[rev-vdW-DF2] the reaction SiCl2SiCl3* → SiCl3* + SiCl2* on Si-terminated tetragonal MoSi2(112) precovered with 3.2 CH per nm², 1.24 nm² cell (remark: this method missed its lab check on clean surfaces' barriers; the barrier may be too high, as the path starts above the reactants' lowest state; the surface itself rearranges; the clean surface's value is doubtful): difference in gas-referenced transition-state energy between the covered and clean surfaces (covered − clean) = 0.05 eV
[rev-vdW-DF2] the reaction Ru(C2H5)Cp(CO)2* → Ru(cyclo[CCHCHCHCH])(C2H5)(CO)2* + H* on Ru(10-15) precovered with 8.9 NH per nm², 1.69 nm² cell (remark: this method missed its lab check on clean surfaces' barriers; it binds differently on the clean surface): difference in gas-referenced transition-state energy between the covered and clean surfaces (covered − clean) = 2.60 eV
[rev-vdW-DF2] reaction Al(CH3)3* → Al(CH3)2* + CH3* on Al-terminated θ-CuAl2(001) precovered with 2.2 dmap per nm², 1.83 nm² cell, dmap: 1-dimethylamino-2-propoxide (remark: this method missed its lab check on clean surfaces' barriers; the surface itself rearranges; the layer rearranges into a higher form than its reference, and a lower one may exist; getting through the layer probably has a higher barrier; it binds differently on the clean surface; the clean surface's cell may differ in width): difference in gas-referenced transition-state energy between the covered and clean surfaces (covered − clean) = 0.69 eV
[RPBE//rev-vdW-DF2] decomposition of adsorbed HCOOH to adsorbed HCO and adsorbed OH on Mo(110) with 7.1 preadsorbed F atoms per nm², simulation cell of 1.12 nm² in the surface plane (remark: the barrier may be too high, as the path starts above the reactants' lowest state; the layer rearranges into a higher form than its reference, and a lower one may exist): difference in gas-referenced transition-state energy between the covered and clean surfaces (covered − clean) = 0.85 eV
[RPBE//rev-vdW-DF2] the reaction HCHO* → HCO* + H* on Ir(111) precovered with 13.6 F per nm², 1.03 nm² cell (remark: the clean surface's value is doubtful): difference in gas-referenced transition-state energy between the covered and clean surfaces (covered − clean) = 0.11 eV
[RPBE//rev-vdW-DF2] C2H2(ads) → 2 CH(ads) on Rh(111) with 11.9 preadsorbed O atoms per nm², simulation cell of 1.01 nm² in the surface plane (remark: the layer rearranges into a higher form than its reference, and a lower one may exist; the clean surface's value is doubtful): difference in gas-referenced transition-state energy between the covered and clean surfaces (covered − clean) = 2.29 eV
[r2SCAN+rVV10//rev-vdW-DF2] reaction SiH4* → SiH3* + H* on Ni/Si-terminated NiSi(111) precovered with 1.9 (Cp) per nm², simulation cell of 1.54 nm² in the surface plane (remark: the same calculation in rev-vdW-DF2 missed its lab check on clean surfaces' barriers; the surface itself rearranges; the clean surface's cell may differ in width; the clean surface's value is doubtful; it binds differently on the clean surface; the top lies below the separated reactants or products): difference in gas-referenced transition-state energy between the covered and clean surfaces (covered − clean) = -0.35 eV
[optB88-vdW//rev-vdW-DF2] F transfer to the surface (SiHF* → SiH* + F*) on the Si-terminated C54-TiSi2(111) slab with a preadsorbed Si adlayer of 17.6 atoms nm⁻², simulation cell of 1.36 nm² in the surface plane (remark: the same calculation in rev-vdW-DF2 missed its lab check on clean surfaces' barriers; the layer has a lower arrangement that the search missed; the surface itself rearranges; the layer rearranges into a lower form than its reference; the search may have missed a lower arrangement of the layer): difference in gas-referenced transition-state energy between the covered and clean surfaces (covered − clean) = -0.35 eV